Simulation summary

Task: estimate the PBEsol result for Co4Hf5Mo (P4/mmm, #123).
Answer: net magnetic moment 0.15 μB/atom